First-principles data

| compound | symmetry | system | theory | result |
|---|---|---|---|---|
| KAgSe | No. 129 | strained +5.4% in shear between [001] and [110] | PET-OMAD-S (machine-learned potential) | E_strain 2.948 meV/atom; shear stress component 0.694 GPa |
| ScZnAlO4 | No. 160 | +2.4% [0001] uniaxial strain, lateral dimensions fixed | DFT-PBEsol | E_strain 5.185 meV/atom; tension-positive uniaxial stress 6.902 GPa |
| AgCd2AlTe4 | No. 121 | (001) in-plane biaxial strain of -1.5% | DFT-PBEsol | E_strain 2.040 meV/atom; mean in-plane normal stress in the tension-positive convention -0.690 GPa |
| BaCa2SeO6 | No. 148 | (0001) in-plane biaxial strain of +1% | DFT-PBEsol | E_strain 1.790 meV/atom; mean in-plane normal stress in the tension-positive convention 2.289 GPa |
| Ga3AlNAs3 | No. 6 | (001) in-plane biaxial strain of +1% | r2SCAN+D3(BJ) | E_strain 2.279 meV/atom; mean in-plane normal stress in the tension-positive convention 1.906 GPa |
| SiC | No. 65 | strained +4.5% in shear between [010] and [100] | r2SCAN+D3(BJ) | E_strain 1.315 meV/atom; shear stress component 0.696 GPa |
| ordered Mg0.75Zn0.25O | No. 123 | -4.5% [100] uniaxial strain, lateral dimensions fixed | PET-MAD-S 1.6 (machine-learned potential) | E_strain 22.18 meV/atom; tension-positive uniaxial stress -17.76 GPa |
| Rb2PbCd2Se4 | No. 12 | +3% [010] uniaxial strain, lateral dimensions fixed | WC | E_strain 4.623 meV/atom; tension-positive uniaxial stress 1.600 GPa |
| InGeGaTe3 | No. 107 | (100) biaxial strain, ε_∥ = +2%, ε_⊥ = 0 | DFT-r2SCAN | E_strain 5.536 meV/atom; mean in-plane normal stress in the tension-positive convention 1.533 GPa |
| Li2AlIrO4 | No. 10 | (100) in-plane biaxial strain of +1% | vdW-DF-cx | E_strain 2.119 meV/atom; mean in-plane normal stress in the tension-positive convention 3.742 GPa |
| Cu2InGaTe4 | No. 121 | (001) biaxial strain, ε_∥ = +1.5%, ε_⊥ = 0 | DFT-PBEsol | E_strain 4.357 meV/atom; mean in-plane normal stress in the tension-positive convention 1.609 GPa |
| Ca4ZnO5 | I4 | +3.6% shear strain between [001] and [110] | vdW-DF-cx | E_strain 3.855 meV/atom; shear stress component 2.634 GPa |